Simulation summary

CaSi [Cmcm], Si randomly substituted for Ca, concentration 12% on the calcium sublattice, 6.2 per 100 sites overall by DFT (PBEsol) (remark: many defects may have changed form on relaxing) => typical distance from Ca to the nearest Ca 3.53 Å, typical distance from Ca to the nearest Si 2.99 Å, typical distance from Si to the nearest Si 2.41 Å